NiCoS4 (nickel cobalt sulfide) (P21/c)
functional: r²SCAN
bulk modulus: 104 GPa

C2H14Mn2N2O10P2 (P1)
functional: r²SCAN+U+rVV10
bulk modulus: 55 GPa

LaPd4Te2 (lanthanum palladium telluride) (P42/mnm)
functional: r²SCAN
bulk modulus: 113 GPa

Ba4Y2Cu6NiO15 (Cm)
functional: r²SCAN+U
bulk modulus: 124 GPa

Y4InAl3 (P4/mmm)
functional: r²SCAN
bulk modulus: 65 GPa

wurtzite MgO
functional: r²SCAN
bulk modulus: 121 GPa
experiment: MgO (periclase, Fm-3m): bulk modulus 162 GPa (298 K)

Mg-Pd-Sn compound MgPd14Sn (P4/mmm)
functional: r²SCAN
bulk modulus: 171 GPa

Cs2WO4 (cesium tungsten oxide) (Pnma)
functional: r²SCAN
bulk modulus: 22 GPa

Pt-Pb-Bi compound PtPb3Bi (P42/mnm)
functional: r²SCAN+rVV10
bulk modulus: 57 GPa

YMnCo3B (yttrium manganese cobalt boride) (P6/mmm)
functional: r²SCAN
bulk modulus: 133 GPa

BiMgF6 (bismuth magnesium fluoride) (P-31c)
functional: r²SCAN
bulk modulus: 34 GPa

SrCu(SO4)2 (P-1)
functional: r²SCAN
bulk modulus: 61 GPa

C10H24N2O2 (P21)
functional: r²SCAN+rVV10
bulk modulus: 13 GPa

NdAl3(BO3)4 (R32)
functional: r²SCAN
bulk modulus: 201 GPa

Ag2NiVS4 (silver nickel vanadium sulfide) (P-42m)
functional: r²SCAN
bulk modulus: 32 GPa

Ru2TiSi (ruthenium titanium silicide) (Fm-3m)
functional: r²SCAN
bulk modulus: 266 GPa